* a 4-atom Mo cluster on bare Si(100), with buckled dimers (p(2×2)), lowest form found, unreacted with the surface: r2SCAN+rVV10 (remark: this method missed its lab check; an atom lies within the surface; the intact adatom is only metastable; a much lower form may have been missed; rests on an intact structure that is metastable against reacting with the surface; the flat form isn't level) binding energy per atom against isolated adatoms (positive if bound) 0.64 eV
* 3-atom Nb cluster on the β-Si3N4(10-10) surface with NH2 and NH groups at 4.5 and 4.5 per nm², respectively, minimum-energy configuration found, non-reacted with the surface: r2SCAN+rVV10 (remark: this method missed its lab check; rests on an intact structure that is metastable against reacting with the surface; the flat form isn't level) binding energy per atom against isolated adatoms (positive if bound) 1.84 eV, energy per atom relative to the bulk metal 3.18 eV, binding energy per atom against free atoms (positive if bound) 3.58 eV
* Ni_4 adsorbed on the (2×1) O/W(110) surface with 0.50 ML O in triply coordinated sites, minimum-energy configuration found, non-reacted with the surface: r2SCAN+rVV10 (remark: this method missed its lab check; a larger cell may hold a lower, longer shape; rests on an intact structure that is metastable against reacting with the surface) binding energy per atom against isolated adatoms (positive if bound) 0.08 eV, energy to detach one atom as an isolated adatom -0.33 eV, energy per atom relative to the bulk metal 0.89 eV, binding energy per atom against free atoms (positive if bound) 3.96 eV, energy to split into adsorbed clusters of 2 and 2 atoms -0.21 eV
* Nb 4-atom cluster supported on TiN(111) with a complete NH layer occupying the next layer of N sites, minimum-energy configuration found, non-reacted with the surface: r2SCAN+rVV10 (remark: this method missed its lab check; a much lower form may have been missed; a larger cell may hold a lower, longer shape; rests on an intact structure that is metastable against reacting with the surface; an idealized termination) binding energy per atom against isolated adatoms (positive if bound) 0.49 eV, energy to detach one atom as an isolated adatom 0.77 eV, energy per atom relative to the bulk metal 1.87 eV, binding energy per atom against free atoms (positive if bound) 4.89 eV, energy to split into adsorbed clusters of 2 and 2 atoms 0.90 eV
* In_6 cluster on the clean InP(110) surface, minimum-energy configuration found, non-reacted with the surface: rev-vdW-DF2 (remark: the same calculation in r2SCAN+rVV10 missed its lab check; the flat form isn't level) binding energy per atom against isolated adatoms (positive if bound) 0.34 eV, energy to detach one atom as an isolated adatom 0.61 eV, binding energy per atom against free atoms (positive if bound) 2.32 eV, energy to split into adsorbed clusters of 4 and 2 atoms 0.67 eV, energy to split into adsorbed clusters of 3 and 3 atoms 0.74 eV
* a 6-atom Mn cluster on bare MgO(100), lowest form found, unreacted with the surface: rev-vdW-DF2 (remark: the same calculation in r2SCAN+rVV10 missed its lab check) binding energy per atom against isolated adatoms (positive if bound) 1.08 eV, energy to detach one atom as an isolated adatom 1.44 eV, binding energy per atom against free atoms (positive if bound) 1.94 eV, energy to split into adsorbed clusters of 4 and 2 atoms 2.46 eV, energy to split into adsorbed clusters of 3 and 3 atoms 2.92 eV
* In_3 cluster on 1L-MoSe2, minimum-energy configuration found, non-reacted with the surface: DFT (PBEsol) (remark: the same calculation in r2SCAN+rVV10 missed its lab check) binding energy per atom against isolated adatoms (positive if bound) 0.37 eV, energy to detach one atom as an isolated adatom 0.75 eV, binding energy per atom against free atoms (positive if bound) 1.58 eV
* a 3-atom Zn cluster on θ-TaN(0001), with a full layer of NH in the places of the next N, lowest form found, unreacted with the surface: DFT (PBEsol) (remark: the same calculation in r2SCAN+rVV10 missed its lab check; an idealized termination) binding energy per atom against isolated adatoms (positive if bound) 0.22 eV, energy to detach one atom as an isolated adatom 0.49 eV, energy per atom relative to the bulk metal 1.24 eV, binding energy per atom against free atoms (positive if bound) 0.34 eV
* 5-atom Sb cluster on clean Ge(100), p(2×2) asymmetric-dimer reconstruction, minimum-energy configuration found, non-reacted with the surface: DFT (PBEsol) (remark: the same calculation in r2SCAN+rVV10 missed its lab check; may include a change of the surface itself; the intact adatom is only metastable) binding energy per atom against isolated adatoms (positive if bound) 0.44 eV, energy to detach one atom as an isolated adatom -0.10 eV
* a 2-atom Mn cluster on Ru(0001), with a full layer of H in fcc hollows, lowest form found, unreacted with the surface: RPBE (remark: the same calculation in r2SCAN+rVV10 missed its lab check; rests on an intact structure that is metastable against reacting with the surface) binding energy per atom against isolated adatoms (positive if bound) 0.15 eV, energy to detach one atom as an isolated adatom 0.30 eV, binding energy per atom against free atoms (positive if bound) 2.19 eV